| Crystal | System | Theory | Remark | Result |
|---|---|---|---|---|
| low-density non-crystalline InGaZnO$_4$ (mass density 5.53 g/cm³) | O atom (bonded to 3 In at 2.06 to 2.23 Å), defect-free, melt-quenched sample 7 | LAK on r²SCAN geometries | such values missed their lab check; a learned potential made the glass | ¹⁷O quadrupole coupling constant (C_Q) 4.02 MHz |
| amorphous 2:1:1 indium-gallium-zinc oxide | O atom (bonded to 4 In; 2.39 Å from the defect) at an O vacancy holding two H (charge 0; as two H on metals; the missing O was bonded to 1 In, 1 Ga and 1 Zn; nearest metals Zn at 1.5 Å, Ga at 2.0 Å, In at 2.2 Å, Ga at 2.8 Å and Zn at 3.7 Å) | r2SCAN | such values missed their lab check; a learned potential made the glass | ¹⁷O quadrupole coupling constant (C_Q) 2.71 MHz; asymmetry parameter η of the electric field gradient tensor 0.42 |
| amorphous 10:1:1 indium-gallium-zinc oxide | O atom (bonded to 3 In; 3.88 Å from the defect) at interstitial H (charge -1; as H on metal; nearest metals In at 1.9 Å, In at 1.9 Å, In at 2.4 Å, Zn at 2.7 Å and In at 3.0 Å) | HSE06 on r²SCAN geometries | such values missed their lab check; a learned potential made the glass; usually not the lowest form at this charge | ¹⁷O quadrupole coupling constant (C_Q) 6.36 MHz |
| amorphous 2:3:1 indium-gallium-zinc oxide | O atom (bonded to 2 Ga; 3.45 Å from the defect) at an O vacancy holding one H (charge -1; as H on metal; the missing O was bonded to 1 In, 2 Ga and 1 Zn; nearest metals Zn at 1.5 Å, Ga at 1.8 Å, Ga at 2.1 Å, Zn at 2.6 Å and In at 3.6 Å) | HSE06 on r²SCAN geometries | such values missed their lab check; a learned potential made the glass; metals trap two of the electrons, and in HSE06 such forms are almost never as stable as charge +1 | ¹⁷O quadrupole coupling constant (C_Q) -5.33 MHz |
| amorphous indium zinc oxide with an atomic In:Zn ratio of 1:1 | O atom (bonded to 4 Zn; 3.07 Å from the defect) at an O vacancy holding one H (charge +1; as H on metal; the missing O was bonded to 3 In and 1 Zn; nearest metals Zn at 2.0 Å, In at 2.2 Å, In at 2.2 Å, In at 2.7 Å and Zn at 3.3 Å) | LAK on r²SCAN geometries | such values missed their lab check; a learned potential made the glass | ¹⁷O quadrupole coupling constant (C_Q) 2.67 MHz |
| amorphous gallium zinc oxide with an atomic Ga:Zn ratio of 1:1 | O atom (bonded to 1 Ga and 3 Zn; 2.90 Å from the defect) at interstitial H (charge -1; as H on metal; nearest metals Ga at 1.6 Å, Ga at 2.2 Å, Ga at 3.0 Å, Zn at 3.1 Å and Zn at 3.3 Å) | LAK on r²SCAN geometries | such values missed their lab check; a learned potential made the glass; usually not the lowest form at this charge | ¹⁷O quadrupole coupling constant (C_Q) 2.49 MHz |
| amorphous 3:1:1 indium-gallium-zinc oxide | O atom (bonded to 1 In, 1 Ga and 1 Zn; 3.13 Å from the defect) at interstitial H (charge -1; as H on metal; nearest metals Zn at 1.7 Å, In at 1.9 Å, In at 3.0 Å, In at 3.3 Å and Ga at 3.4 Å) | LAK on r²SCAN geometries | such values missed their lab check; a learned potential made the glass; usually not the lowest form at this charge | ¹⁷O quadrupole coupling constant (C_Q) -3.01 MHz |
| amorphous indium gallium oxide with an atomic In:Ga ratio of 1:2 | O atom (bonded to 1 In and 2 Ga at 1.82 to 2.04 Å), defect-free, melt-quenched sample 2 | r²SCAN with semicore states | such values missed their lab check; a learned potential made the glass | ¹⁷O quadrupole coupling constant (C_Q) 5.46 MHz |
| amorphous 2:1:2 indium-gallium-zinc oxide | O atom (bonded to 1 In, 1 Ga and 2 Zn; 3.98 Å from the defect) at interstitial H (charge -1; as H on metal; nearest metals In at 1.8 Å, In at 2.0 Å, In at 3.0 Å, Ga at 3.0 Å and Zn at 3.2 Å) | r2SCAN | such values missed their lab check; a learned potential made the glass; usually not the lowest form at this charge | ¹⁷O quadrupole coupling constant (C_Q) 3.43 MHz; asymmetry parameter η of the electric field gradient tensor 0.62 |
| amorphous indium gallium oxide with an atomic In:Ga ratio of 3:1 | O atom (bonded to 3 In and 1 Ga; to 2 In and 1 Ga without the defect; 3.59 Å from the defect) at interstitial H (charge +1; as a hydroxyl; nearest metals Ga at 2.3 Å, In at 2.6 Å, In at 2.8 Å, In at 3.0 Å and In at 3.0 Å) | r2SCAN | such values missed their lab check; a learned potential made the glass; the sign means little, as η is near 1 | ¹⁷O quadrupole coupling constant (C_Q) 2.62 MHz; asymmetry parameter η of the electric field gradient tensor 0.91 |
| amorphous 1:3:2 indium-gallium-zinc oxide | O atom (bonded to 2 Ga and 1 Zn; 3.49 Å from the defect) at interstitial H (charge -1; as H on metal; nearest metals Ga at 1.6 Å, Ga at 2.5 Å, Zn at 2.8 Å, Zn at 2.9 Å and Zn at 3.4 Å) | HSE06 on r²SCAN geometries | such values missed their lab check; a learned potential made the glass; usually not the lowest form at this charge; includes a lasting rearrangement of the glass | ¹⁷O quadrupole coupling constant (C_Q) -4.64 MHz |
| amorphous In-Zn oxide (In:Zn = 1:3) | O atom (of a hydroxyl; neighbours Zn at 2.07 Å (which has 4 O), Zn at 2.13 Å (4 O), Zn at 2.24 Å (4 O); H at 0.988 Å; 0.99 Å from the defect) at interstitial H (charge -1; as a hydroxyl; nearest metals Zn at 2.2 Å, Zn at 2.4 Å, Zn at 2.4 Å, Zn at 2.4 Å and Zn at 2.4 Å) | r2SCAN | such values missed their lab check; a learned potential made the glass; it may ionize in a larger cell; metals trap two of the electrons, and in HSE06 such forms are almost never as stable as charge +1 | ¹⁷O quadrupole coupling constant (C_Q) -5.16 MHz; asymmetry parameter η of the electric field gradient tensor 0.50 |
| amorphous gallium zinc oxide with an atomic Ga:Zn ratio of 1:2 | O atom (bonded to 1 Ga and 2 Zn; 2.68 Å from the defect) at interstitial H (charge -1; as H on metal; nearest metals Zn at 1.6 Å, Zn at 1.8 Å, Ga at 2.8 Å, Ga at 2.9 Å and Ga at 3.1 Å) | r2SCAN | such values missed their lab check; a learned potential made the glass; usually not the lowest form at this charge | ¹⁷O quadrupole coupling constant (C_Q) 5.38 MHz; asymmetry parameter η of the electric field gradient tensor 0.45 |
| amorphous indium gallium oxide with an atomic In:Ga ratio of 1:1 | O atom (bonded to 2 In and 1 Ga at 1.89 to 2.10 Å), defect-free, melt-quenched sample 2 | HSE06 on r²SCAN geometries | such values missed their lab check; a learned potential made the glass | ¹⁷O quadrupole coupling constant (C_Q) 4.37 MHz |
| amorphous In-Ga-Zn oxide (In:Ga:Zn = 4:1:1) | O atom (bonded to 2 In and 1 Zn; 3.55 Å from the defect) at interstitial H (charge -1; as H on metal; nearest metals In at 1.9 Å, In at 2.0 Å, Ga at 2.8 Å, In at 3.0 Å and In at 3.1 Å) | r2SCAN | such values missed their lab check; a learned potential made the glass; usually not the lowest form at this charge; the sign means little, as η is near 1 | ¹⁷O quadrupole coupling constant (C_Q) 4.16 MHz; asymmetry parameter η of the electric field gradient tensor 0.92 |
| amorphous 3:1:2 indium-gallium-zinc oxide | O atom (of a hydroxyl; neighbours Zn at 1.94 Å (which has 4 O), In at 2.23 Å (6 O), Ga at 2.33 Å (5 O); H at 0.980 Å; 0.98 Å from the defect) at interstitial H (charge -1; as a hydroxyl; nearest metals Zn at 2.5 Å, Ga at 2.9 Å, In at 2.9 Å, Ga at 2.9 Å and In at 3.0 Å) | LAK on r²SCAN geometries | such values missed their lab check; a learned potential made the glass; it may ionize in a larger cell; metals trap two of the electrons, and in HSE06 such forms are almost never as stable as charge +1 | ¹⁷O quadrupole coupling constant (C_Q) -5.59 MHz; asymmetry parameter η of the electric field gradient tensor 0.49 |